When a surface Ti atom (bonded to 5 N, and to O of the adsorbate; level with the adsorbate-free surface's top heavy atom; one of 2 alike) beside reacted HCOOH (split into CHO2 (on Ti) and H (on N)) on pristine TiN(100) (θ = 0.86 nm⁻²) is calculated with RPBE ΔSCF on r2SCAN+rVV10 geometries (remark: its lab check passed, but had no case like this; other products may be lower), the ΔBE(Ti 2p3/2) vs. the substrate peak is 0.21 eV.